AuAg (Imma), (001) surface, 10.1 Å film | MS-B86bl (remark: doubtful: it includes the strain energy of another functional's geometry) | surface energy per unit area: 0.9 J/m2
Hf5TaFe4(110) (P4/mmm, tetragonal), 6.6 Å slab | GGA-PBEsol | surface energy per unit area: 2.4 J/m2
RbLaS2(11-20) (R-3m, rhombohedral), 8.5 Å slab | r2SCAN+D4 (remark: doubtful: it includes the strain energy of another functional's geometry) | surface energy per unit area: 0.7 J/m2
CoAl5(10-10) (P-3m1, trigonal), 12.1 Å slab | EAM (force field) | surface energy per unit area: 1.2 J/m2